Computed values

r2SCAN+rVV10 predicts that the reaction GeH4(g) → GeH3* + H* (dissociative adsorption; GeH3 goes to the Si adatom and H to the Si rest atom) at an adatom and the nearest rest atom (bare Si and bare Si) on clean Si(111)-(2×2) with adatoms (1.54 nm² slab cell) has a Ge-Si bond length of the newly formed bond in the product of 2.39 angstrom and a H-Si bond length of the newly formed bond in the product of 1.49 angstrom.